{"formula": "iridium (Ir)", "sg": "No. 225", "case": "(111) cleavage through a layer of substitutional Y on Ir sites, yttrium sheet concentration 3.91/nm², equivalent to 1 in every 4 primitive planar cells, neutral supercell, split at an interlayer distance of 2.22 Å", "xc": "r2SCAN", "remark": "not checked against measurements", "Griffith work of fracture after relaxation (both fracture surfaces together) [J/m²]": 3.89}
{"formula": "zirconium diboride (ZrB2)", "sg": "No. 191", "case": "cleavage fracture on (10-10) planes, isostructural with AlB2, separated along a stepped surface, in-plane cell edges 3.17 and 7.10 Å", "xc": "r²SCAN+rVV10 on r²SCAN geometries", "remark": "not checked against measurements; r2SCAN probably overstates the clean faces' magnetism", "Griffith work of fracture after relaxation (both fracture surfaces together, lowest-energy structure identified by r2SCAN) [J/m²]": 7.93}
{"formula": "copper (Cu)", "sg": "No. 225", "case": "(100) cleavage through a layer of substitutional Pd on Cu sites, palladium sheet concentration 3.92/nm², equivalent to 1 in every 4 primitive planar cells, neutral supercell, split at an interlayer distance of 1.79 Å", "xc": "r²SCAN+rVV10 on r²SCAN geometries", "remark": "not checked against measurements", "Griffith work of fracture after relaxation (both fracture surfaces together) [J/m²]": 4.02}
{"formula": "vanadium aluminum carbide (V2AlC)", "sg": "No. 194", "case": "cleavage fracture on (0001) planes, hexagonal MAX phase, split between the V and Al planes, 2.15 Å apart", "xc": "RPBE on rescaled r²SCAN geometries", "remark": "not checked against measurements; may be of another magnetic state", "work of cleavage into two relaxed (1×1) surfaces [J/m²]": 4.35, "rigid W_sep (both faces together, unrelaxed) [J/m²]": 4.43, "ideal cleavage strength (rigid separation, estimated at the opening where the r2SCAN stress peaks) [GPa]": 27.6}
{"formula": "beryllium oxide (BeO)", "sg": "No. 186", "case": "cleavage fracture on (0001) planes, wurtzite, asymmetric cut between planes 1.65 Å apart, Be outermost on one half, O on the other", "xc": "HSE06 on r²SCAN geometries", "remark": "not checked against measurements; may depend on the slab's thickness; may be of another magnetic state", "work of cleavage into two relaxed (1×1) surfaces [J/m²]": 9.39}
{"formula": "Ru", "sg": "P63/mmc", "case": "cleavage through a sheet of Ta on Ru sites in the (0001) plane, 7.9 Ta per nm² or 1 per 2 primitive cells of the plane, neutral cell, cut between atomic planes 2.13 Å apart", "xc": "r2SCAN", "remark": "not checked against measurements", "Griffith work of fracture after relaxation (both fracture surfaces together) [J/m²]": 5.61}
{"formula": "zinc selenide (ZnSe)", "sg": "No. 216", "case": "cleavage fracture on (111) planes, cut with steps, periodic cell with sides 8.02 and 8.02 Å and included angle 60°", "xc": "r²SCAN+rVV10 on r²SCAN geometries", "remark": "not checked against measurements; may depend on the slab's thickness", "Griffith work of fracture after relaxation (both fracture surfaces together, lowest-energy structure identified by r2SCAN) [J/m²]": 1.447}
{"formula": "ZrSi2", "sg": "Cmcm", "case": "cleavage on the (001) plane, C49 structure, axes c < a < b, cut between atomic planes 1.83 Å apart, with Zr and Si outermost on both sides", "xc": "PBEsol on rescaled r²SCAN geometries", "remark": "not checked against measurements", "work of cleavage into two relaxed (1×1) surfaces [J/m²]": 3.40, "rigid W_sep (both faces together, unrelaxed) [J/m²]": 3.68, "ideal cleavage strength (rigid separation, estimated at the opening where the r2SCAN stress peaks) [GPa]": 30.9}
{"formula": "cobalt (Co)", "sg": "No. 194", "case": "(0001) cleavage through a layer of substitutional Au on Co sites, gold sheet concentration 4.78/nm², equivalent to 1 in every 4 primitive planar cells, neutral supercell, split at an interlayer distance of 1.98 Å", "xc": "r²SCAN+rVV10 on rescaled PBEsol geometries", "remark": "not checked against measurements", "Griffith work of fracture after relaxation (both fracture surfaces together) [J/m²]": 4.15}
{"formula": "aluminum nitride (AlN)", "sg": "No. 186", "case": "cleavage fracture on (10-14) planes, wurtzite, cleaved between planes 0.38 Å apart, Al-terminated on both faces", "xc": "r2SCAN", "remark": "not checked against measurements; the clean faces are a reconstruction, which may need heat to form; may depend on the slab's thickness", "work of cleavage into two relaxed (1×1) surfaces [J/m²]": 6.10}
{"formula": "Mo", "sg": "Im-3m", "case": "cleavage through a sheet of Cr on Mo sites in the (100) plane, 2.52 Cr per nm² or 1 per 4 primitive cells of the plane, neutral cell, cut between atomic planes 1.58 Å apart", "xc": "PBEsol on rescaled r²SCAN geometries", "remark": "not checked against measurements; may be of another magnetic state", "Griffith work of fracture after relaxation (both fracture surfaces together) [J/m²]": 6.97}
{"formula": "zirconium nitride (ZrN)", "sg": "No. 225", "case": "cleavage fracture on (210) planes, stepped cut, 4.59 × 10.25 Å cell", "xc": "r2SCAN", "remark": "not checked against measurements; r2SCAN probably overstates the clean faces' magnetism", "Griffith work of fracture after relaxation (both fracture surfaces together, lowest-energy structure identified by r2SCAN) [J/m²]": 4.22}
{"formula": "Ti2AlC", "sg": "No. 194", "case": "cleavage fracture on (10-10) planes, MAX-phase structure, a corrugated cut whose sides interlock by 0.88 Å, with Al outermost on both sides", "xc": "r2SCAN", "remark": "not checked against measurements; r2SCAN probably overstates the clean faces' magnetism", "work of cleavage into two relaxed (1×1) surfaces [J/m²]": 4.16}
{"formula": "barium fluoride (BaF2)", "sg": "No. 225", "case": "cleavage fracture on (211) planes, C1 (fluorite) structure, split between adjacent atomic planes spaced 1.26 Å, Ba and F in the top layer of each half", "xc": "PBEsol on rescaled r²SCAN geometries", "remark": "not checked against measurements; the clean faces are a reconstruction, which may need heat to form", "work of cleavage into two relaxed (1×1) surfaces [J/m²]": 0.951}
{"formula": "scandium nitride (ScN)", "sg": "No. 225", "case": "cleavage fracture on (110) planes, cleavage across an interplanar gap of 1.59 Å, exposing Sc and N atoms on each side", "xc": "HSE06 on r²SCAN geometries", "remark": "not checked against measurements", "work of cleavage into two relaxed (1×1) surfaces [J/m²]": 5.93}
{"formula": "cadmium (Cd)", "sg": "No. 194", "case": "cleavage fracture on (10-10) planes, fracture between adjacent planes of atoms initially 1.71 Å apart", "xc": "RPBE on rescaled r²SCAN geometries", "remark": "not checked against measurements; may depend on the slab's thickness", "work of cleavage into two relaxed (1×1) surfaces [J/m²]": 0.566}